Computed values

sinoite (N2OSi2), barium dopant on a silicon site
functional: r2SCAN with HSE06 band edges
remark: the host's gap may be too narrow; the carriers probably lie mostly on the host's atoms
transition level above valence band (0/-1): 2.00 eV
transition level below conduction band (0/-1): 4.61 eV
transition level above valence band (-1/-2): 3.04 eV
transition level below conduction band (-1/-2): 3.58 eV

α-Si3N4 (P31c), Pb on Si's site, on the 6c site with 4 N neighbours at a mean 1.74 Å
functional: hybrid DFT (HSE06)
remark: spin-orbit coupling matters here, and is left out; the host's gap may be too narrow
transition level above valence band (0/-2): 3.36 eV
transition level below conduction band (0/-2): 2.77 eV

monoclinic HfO2 (P21/c), Si on Hf's site
functional: DD-RSH-CAM
remark: the carriers may be the host's own; a charge may not be stable
transition level above valence band (+4/+2): 1.18 eV
transition level below conduction band (+4/+2): 5.61 eV
transition level above valence band (+2/0): 1.91 eV
transition level below conduction band (+2/0): 4.87 eV

AlN, bismuth dopant on an aluminum site
functional: DD-RSH-CAM
remark: spin-orbit coupling matters here, and is left out; a charge may not be stable
transition level above valence band (0/-1): 5.38 eV
transition level below conduction band (0/-1): 1.02 eV
transition level above valence band (-1/-2): 5.54 eV
transition level below conduction band (-1/-2): 0.86 eV
transition level above valence band (-2/-3): 6.25 eV
transition level below conduction band (-2/-3): 0.15 eV

O at an interstitial site in low-density amorphous InGaZnO4, ρ = 4.75 g cm⁻³, at a site where it rests at charge 0 as a peroxide ion, with O bonded to Ga at 1.84 Å, and O bonded to Zn at 1.90 Å, In at 2.18 Å
functional: DFT (r2SCAN)
remark: a learned potential made the glass; not checked against measurements, and a related check on crystals missed; one site in one model
transition level above valence band (0/-2): 0.64 eV

Sb interstitial in hydrogenated amorphous silicon nitride (a-SiN:H, 20 at.% H), lowest-energy site per supercell, averaged over supercells
functional: DFT (r2SCAN)
remark: not checked against measurements; the glass is a bond-switching model; the guest binds to a flaw of the glass in some cells
transition level above valence band (+3/+2): 0.37 eV
transition level above valence band (+2/+1): 0.67 eV
transition level above valence band (+1/0): 1.44 eV
transition level above valence band (0/-1): 2.04 eV

vacancy V_Mo in free-standing ML 2H-MoS2 (2% tensile biaxial strain)
functional: rev-vdW-DF2
remark: such values missed their lab check
transition level above valence band (+1/0): -0.29 eV
transition level below conduction band (+1/0): 1.60 eV
transition level relative to the vacuum level (+1/0): -6.35 eV
transition level above valence band (0/-1): 0.71 eV
transition level below conduction band (0/-1): 0.60 eV
transition level relative to the vacuum level (0/-1): -5.35 eV

substitutional Al on the Se site in freestanding 2H-WSe2 monolayer
functional: dielectric-dependent range-separated hybrid r2SCAN
remark: such values missed their lab check
transition level above valence band (+1/0): 0.22 eV
transition level below conduction band (+1/0): 2.35 eV
transition level relative to the vacuum level (+1/0): -5.54 eV
transition level above valence band (0/-1): 1.43 eV
transition level below conduction band (0/-1): 1.15 eV
transition level relative to the vacuum level (0/-1): -4.34 eV

diamond-cubic Ge (Fd-3m), interstitial Zn
functional: r2SCAN with HSE06 band edges
remark: an unsure finite-size correction; a lower state may be missing; spin-orbit coupling matters here, and is left out; this method missed its lab check
transition level above valence band (+1/0): 0.37 eV
transition level below conduction band (+1/0): 0.39 eV

substitutional N on the Se site in freestanding 2H-MoSe2 monolayer
functional: hybrid DFT (HSE06)
remark: such values missed their lab check
transition level above valence band (+1/0): -0.08 eV
transition level below conduction band (+1/0): 2.06 eV
transition level relative to the vacuum level (+1/0): -5.80 eV
transition level above valence band (0/-1): 0.93 eV
transition level below conduction band (0/-1): 1.05 eV
transition level relative to the vacuum level (0/-1): -4.79 eV

MgO, phosphorus dopant on an oxygen site
functional: G0W0 from r2SCAN + r2SCAN relaxation energies
remark: an unsure finite-size correction; the host's gap may be too narrow; not converged with the cell's size; not checked against measurements
transition level above valence band (+5/+3): 2.24 eV

trigonal Te, substitutional germanium
functional: hybrid DFT (HSE06)
remark: an unsure finite-size correction; spin-orbit coupling matters here, and is left out; may be too deep; this method missed its lab check
transition level above valence band (-1/-2): 0.03 eV
transition level below conduction band (-1/-2): 0.70 eV

beta-Ga2O3, oxygen divacancy, O sites with 3 Ga ligands, mean bond length 1.91 Å, and 4 Ga ligands, mean bond length 2.01 Å, net spin moment 1 μB when the charge is +3 and 0 μB when it is +2, metastable geometry at charge +2
functional: DFT (r2SCAN)
remark: one charge is never the lowest (negative U); the pair isn't bound at some charges; this method missed its lab check
transition level above valence band (+3/+2): 0.81 eV
transition level below conduction band (+3/+2): 2.22 eV

Al2MgO4 spinel (Fd-3m), copper dopant on an aluminum site
functional: G0W0 from r2SCAN + r2SCAN relaxation energies
remark: less sure for a partly filled d or f shell; the host's gap may be too narrow; not converged with the cell's size; not checked against measurements
transition level above valence band (-1/-2): 6.87 eV

cubic O3Sc2 (Ia-3), sulfur dopant on an oxygen site
functional: r2SCAN with HSE06 band edges
remark: the host's gap may be too narrow
transition level above valence band (+2/0): 1.89 eV
transition level below conduction band (+2/0): 3.80 eV

rutile F2Mg (P4_2/mnm), oxygen in an interstitial position
functional: DD-RSH-CAM
remark: a lower state may be missing; the carriers may be the host's own; a charge may not be stable; the host's gap may be too wide; this method missed its lab check
transition level above valence band (+2/+1): 1.86 eV
transition level below conduction band (+2/+1): 12.34 eV

Aurivillius-phase Bi2O9SrTa2 (Cmc2_1), zinc dopant on a tantalum site
functional: DD-RSH-CAM
transition level above valence band (+2/0): 1.25 eV
transition level below conduction band (+2/0): 3.22 eV

Ti-substitutional Re in freestanding ML TiS3
functional: dielectric-dependent range-separated hybrid r2SCAN
remark: a shallow level, mostly set by the cell's size; depends on the cell's size; such values missed their lab check
transition level above valence band (+1/0): 0.92 eV
transition level below conduction band (+1/0): 0.58 eV
transition level relative to the vacuum level (+1/0): -5.11 eV

alpha-quartz SiO2 (P3221), interstitial C, net spin 0 μB at charge +2 and 1 μB at charge +1
functional: DD-r2SCAN
remark: the same atoms are lower as another defect; one charge is never the lowest (negative U)
transition level above valence band (+2/+1): 4.65 eV
transition level below conduction band (+2/+1): 5.94 eV

In_i in amorphous SiO2, lowest-energy site per supercell, averaged over supercells
functional: r2SCAN+rVV10 on r2SCAN geometries
remark: not checked against measurements; a learned potential made the glass
transition level above valence band (+3/+1): 0.12 eV
transition level above valence band (+1/0): 4.86 eV

h-BN (P6_3/mmc), silicon dopant on a nitrogen site
functional: DD-RSH-CAM
remark: a charge may not be stable; this method missed its lab check
transition level above valence band (-1/-2): 6.46 eV
transition level below conduction band (-1/-2): 0.27 eV

Cu adatom on free-standing phosphorene
functional: hybrid DFT (HSE06)
remark: such values missed their lab check
transition level above valence band (+1/0): 0.99 eV
transition level below conduction band (+1/0): 0.61 eV
transition level relative to the vacuum level (+1/0): -4.47 eV
transition level above valence band (0/-1): 1.40 eV
transition level below conduction band (0/-1): 0.20 eV
transition level relative to the vacuum level (0/-1): -4.06 eV

In3AlAs4 (P-43m), Fe on In's site, an ordered alloy
functional: r2SCAN+rVV10 with HSE06 band edges
remark: spin-orbit coupling matters here, and is left out; less sure for a partly filled d or f shell; this method missed its lab check
transition level above valence band (0/-1): 0.80 eV
transition level below conduction band (0/-1): 0.23 eV

substitutional N on the O site in amorphous In-Zn-O (In:Zn = 2:1), site: O, original coordination: 4 In (2.07, 2.15, 2.23, 2.52 Å)
functional: hybrid DFT (HSE06)
remark: a learned potential made the glass; not checked against measurements, and a related check on crystals missed; one site in one model
transition level above valence band (+1/-1): 1.81 eV